Simulation summary

La3BiS3 (space group C2/m); r²SCAN; formation enthalpy -2.1 eV atom⁻¹
YAuGe (space group P63mc); PBEsol; formation enthalpy -0.9 eV atom⁻¹
V6AlSn (space group Pm-3); HSE06 (remark: doubtful: it includes the strain energy of another functional's geometry); formation enthalpy -0.1 eV atom⁻¹
ScPt2In (space group P63/mmc); r²SCAN; formation enthalpy -1.0 eV atom⁻¹
Ti3Nb (space group Amm2); r²SCAN; formation enthalpy 0.1 eV atom⁻¹
Ag2CdI4 (space group P-42m); HSE06; formation enthalpy -0.6 eV atom⁻¹
HfAgNiCu (space group Pmmm); r²SCAN; formation enthalpy 0.0 eV atom⁻¹
V4ZnC2P (space group P-6m2); PET-OMAD-S (machine-learned potential); formation enthalpy -0.6 eV atom⁻¹
Rb3AsSe4 (space group I-43m); PBEsol; formation enthalpy -0.8 eV atom⁻¹
SrCa2SSe2 (space group Immm); HSE06; formation enthalpy -2.2 eV atom⁻¹
VAu (space group P4/mmm); MACE-MPA-0 (machine-learned potential); formation enthalpy 0.1 eV atom⁻¹
Sc2AlIn (space group Fm-3m); PBEsol; formation enthalpy -0.5 eV atom⁻¹
ordered Sn0.5Ge0.25Si0.25 (space group Cm); PBEsol; formation enthalpy 0.1 eV atom⁻¹
Ti4AlGe (space group I422); LDA (remark: doubtful: it includes the strain energy of another functional's geometry); formation enthalpy -0.4 eV atom⁻¹
HgAl2PbCl4 (space group C2/m); r²SCAN; formation enthalpy -0.9 eV atom⁻¹
LiInF4 (space group Cmmm); r²SCAN; formation enthalpy -2.9 eV atom⁻¹